Simulation summary

When Cu3O4Sr (Cmmm) is calculated with r²SCAN, the single-axis rms displacement u_rms (Sr, 298 K) is 0.087 Å, the single-axis rms displacement u_rms (Cu, 298 K) is 0.087 Å and the single-axis rms displacement u_rms (O, 298 K) is 0.100 Å.
We ran r²SCAN on Be2TeSe (P-4m2) and found that its single-axis rms displacement u_rms (Be, 0 K) is 0.069 Å, its single-axis rms displacement u_rms (Te, 0 K) is 0.035 Å and its single-axis rms displacement u_rms (Se, 0 K) is 0.040 Å.
We ran r²SCAN on ClO4RbSZn (P21/c) and found that its ΔHf is -1.78 eV per atom.
We ran r²SCAN+U on CaNi2O4 (P2/c) and found that its average phonon frequency of the Ca atoms is 222 cm⁻¹, its average phonon frequency of the Ni atoms is 306 cm⁻¹ and its average phonon frequency of the O atoms is 445 cm⁻¹.
We ran r²SCAN+SOC on p-type conduction in wurtzite aluminum phosphide and found that its S (600 K, doping 1e+18 cm⁻³) is 646 μV/K, its S (600 K, doping 1e+19 cm⁻³) is 448 μV/K, its S (600 K, doping 1e+20 cm⁻³) is 257 μV/K and its S (600 K, doping 1e+21 cm⁻³) is 104 μV/K.
When magnesium chromate (C2/m) is calculated with r²SCAN, the ΔHf is -2.26 eV per atom. In the lab, MgCrO4 (phase not stated) shows a formation enthalpy of -321.1 kcal/mol (298 K).
We ran r²SCAN on HfHo2S5 (Pnma) (at 300 K) and found that its 50% thermal conductivity accumulation frequency is 41 cm⁻¹ and its 90% thermal conductivity accumulation frequency is 106 cm⁻¹.
We ran r²SCAN on Cd2B2O5 (P-1) (at 300 K) and found that its a-axis lattice thermal conductivity is 2.9 W/m-K, its κL,b is 2.3 W/m-K and its κph ∥ c is 2.2 W/m-K.
When electrons as charge carriers in In3O7V (Cmcm) is calculated with HSE06+SOC, the S (300 K, doping 1e+18 cm⁻³) is -588 μV/K, the S (300 K, doping 1e+19 cm⁻³) is -393 μV/K, the S (300 K, doping 1e+20 cm⁻³) is -217 μV/K and the S (300 K, doping 1e+21 cm⁻³) is -77 μV/K.
We ran r²SCAN+SOC on electrons as charge carriers in B6O12TeZn4 (I-43m) and found that its S (900 K, doping 1e+18 cm⁻³) is -532 μV/K, its S (900 K, doping 1e+19 cm⁻³) is -335 μV/K and its S (900 K, doping 1e+20 cm⁻³) is -154 μV/K.
We ran r²SCAN on BBaF2GaO3 (P63/m) (at 600 K) and found that its κph is 1.4 W/m-K, its lattice thermal conductivity without isotope scattering is 1.4 W/m-K, its lattice thermal conductivity at a grain size of 100 nm is 1.2 W/m-K, its lattice contribution to the thermal diffusivity is 0.46 mm²/s, its volumetric heat capacity at constant volume is 2.96 MJ/(m³ K) and its anharmonic phonon linewidth as a percentage of phonon frequency (weighted by heat capacity) is 6.7.
We ran PBEsol+SOC on SrNiSn3 (I4mm) and found that its unscreened plasma frequency is 4.1 eV, its rms Fermi velocity √⟨v_F²⟩ is 0.65 ×10⁶ m/s, its ħω_ln is 11 meV, its ħω̄_2 is 14 meV, its EPC constant λ × second moment of the phonon energy ⟨ω²⟩ is 58 meV² and its phonon energy ħω where cumulative λ(ω) reaches λ/2 is 11 meV.
When MnFeF5·2H2O (Imma) is calculated with r²SCAN+U, the mean Mn on-site force constant is 166 N/m, the mean Fe on-site force constant is 331 N/m, the mean O on-site force constant is 592 N/m, the mean H on-site force constant is 279 N/m and the mean F on-site force constant is 110 N/m.
When Ag3Ca2O6Ru (C2/m) (at 600 K) is calculated with r²SCAN, the κph is 3.0 W/m-K, the lattice thermal conductivity without isotope scattering is 3.0 W/m-K, the lattice thermal conductivity at a grain size of 100 nm is 2.5 W/m-K, the lattice contribution to the thermal diffusivity is 1.1 mm²/s, the volumetric heat capacity at constant volume is 2.62 MJ/(m³ K) and the anharmonic phonon linewidth as a percentage of phonon frequency (weighted by heat capacity) is 6.1.
We ran r²SCAN on O3PdSr2 (Immm) and found that its energy above the hull (EAH) is 0.0 meV atom⁻¹, its cohesive energy Ec is 4.98 eV per atom and its D_calc is 6.05 g/cc. Experiment gives it a density of 6.06 g/cm³ (X-ray density, X-ray powder diffraction).
We ran r²SCAN on BiScIn2O6 (R3) and found that its frequency ω of the strongest infrared-active mode is 299 cm⁻¹, its infrared intensity IIR of the strongest IR-active phonon is 2502 km/mol, its ΣI_IR is 10007 km/mol and its highest polar LO phonon frequency is 604 cm⁻¹.